First-principles data

DFT (r2SCAN) predicts that TiV2W [P4/mmm] has an unsigned quadrupole coupling constant (QCC) of V of 4.17 MHz, a highest nuclear quadrupole resonance frequency of vanadium of 0.818 MHz, an EFG Vzz (W) of -0.52 ×10²¹ V/m² and an asymmetry parameter of the electric field gradient at W of 0.00.

DFT (r2SCAN) gives Sr2Rh4ZnGe3 [P-4m2] an unsigned quadrupole coupling constant (QCC) of Zn of 4.40 MHz and a highest nuclear quadrupole resonance frequency of zinc of 1.32 MHz.

DFT (r2SCAN) predicts that Rb2Rh3S4 [Fmmm] has an unsigned quadrupole coupling constant (QCC) of S of 8.14 MHz and a highest nuclear quadrupole resonance frequency of sulfur of 4.07 MHz.

DFT (r2SCAN) gives Na4InSbO6 [C2] an unsigned quadrupole coupling constant (QCC) of Sb of 27.3 MHz and a highest nuclear quadrupole resonance frequency of antimony of 7.65 MHz.